ordered Ga0.875Al0.125As (F-43m, cubic), Ru_Al, an ordered alloy
functional: r2SCAN
net atomic charge of Ru from Bader analysis, defect charge state +1: 0.13 e
net atomic charge of Ru from Bader analysis, defect charge state 0: 0.11 e

Al7BN8 (Cm, monoclinic), Ru_Al, an ordered alloy, on the 4b site with 4 N neighbours at a mean 1.90 Å
functional: r2SCAN
net atomic charge of Ru from Bader analysis, defect charge state +3: 1.62 e
net atomic charge of Ru from Bader analysis, defect charge state +2: 1.43 e
net atomic charge of Ru from Bader analysis, defect charge state +1: 1.21 e
net atomic charge of Ru from Bader analysis, defect charge state 0: 0.98 e
net atomic charge of Ru from Bader analysis, defect charge state -1: 0.64 e